{"compound": "monoclinic O2Zr", "system": "Te_O defect, charge -1, spin 1/2, on the O site with 3 Zr at a mean 2.09 Å, about C1 symmetry, nucleus: Te with 4 Zr at 2.60 to 2.93 Å and 5 O at 2.71 to 2.99 Å, part of the defect, 2.6 Å from the atom with the most spin", "method": "PBEsol on HSE06 geometries", "remark": "the isotropic part lacks core polarization; in a test radical the isotropic part was over 25% off the all-electron value", "A_iso(¹²⁵Te) [MHz]": 56.5, "anisotropic ¹²⁵Te hyperfine constant b (A∥ = a + 2b) [MHz]": 4.01}
{"compound": "dissociation of adsorbed CH3CH(CH3)OH into adsorbed CH3C(CH3)OH and H on Pt(111)", "method": "rev-vdW-DF2", "remark": "not checked against measurements", "energy of reaction with all species adsorbed separately [eV]": -0.25}
{"compound": "gaseous Sc(OH)(OiPr)2", "system": "name: hydroxodiisopropoxoscandium", "method": "B2GP-PLYP-D3(BJ)//ωB97X-D3(BJ)", "remark": "not checked against measurements", "vertical ionization energy [eV]": 9.59, "AIE [eV]": 8.83, "EA_adiab [eV]": 0.24, "vertical photodetachment energy of the anion [eV]": 0.57}
{"compound": "intermediate in the aqueous cleavage of the Si-O bond of Si(CH3)2(OH)-OSi(OH)3 (a cluster model of a low-k organosilicate) by H3PO4 with H3O⁺", "system": "3 further explicit waters, etchant at 1 mol/L, its parts already together, associative path; at this point: adduct", "method": "ωB97M-V/SMD//B3LYP-D4", "Si-O Wiberg bond order (bond to the leaving group)": 0.70, "central Si atomic charge (IAO) [e]": 1.66, "IAO partial charge of the leaving oxygen atom [e]": -1.00}